Computed values

KGeSb in P6_3mc; MACE-MPA-0 (machine-learned potential); ΔHf: -0.27 eV atom⁻¹
Mo2Co5Pt in Amm2; r2SCAN; near-Fermi-level density of states (DOS, window half-width ≈ 0.4 eV): 0.725 states/eV per atom; spin polarization P close to the Fermi level: 11.85 %; ω_max(Γ) of the simulation cell: 277.7 cm-1; maximum local spin moment: 1.073 μB; energy of mixing ΔE_mix (reference states: MoCo3 and MoPt3, both in space group P63/mmc): -11.28 meV/atom